First-principles data

With PBEsol ΔSCF on r2SCAN+rVV10 geometries, we obtain for an O atom (in a molecule with no bond to the surface; bonded to C; one of 6 alike) of intact adsorbed dicobalt hexacarbonyl tert-butylacetylene on OH-terminated α-cristobalite SiO2(101) bearing 4.9 single Si–OH groups per square nanometer (surface coverage 0.61 nm⁻²) (remark: its lab check passed, but had no case like this) a core-level O 1s binding energy (from the vacuum level of the adsorbate-free surface, calibrated to one measured line) of 539.12 eV and a core-level O 1s binding-energy shift (relative to the substrate's own line) of 1.18 eV.
With PBEsol ΔSCF on r2SCAN+rVV10 geometries, we obtain for a surface O atom (bonded to H and 2 Hf; 0.1 Å above the adsorbate-free surface's top heavy atom) beside reacted EtCOOH (split into C3H5O2 (on Hf) and H (on O)) on bare monoclinic-phase HfO2 (-111) substrate (surface coverage 0.76 nm⁻²) (remark: its lab check passed, but had no case like this; other products may be lower) a core-level O 1s binding energy (from the vacuum level of the adsorbate-free surface, calibrated to one measured line) of 537.25 eV and a core-level O 1s binding-energy shift (relative to the substrate's own line) of 1.60 eV.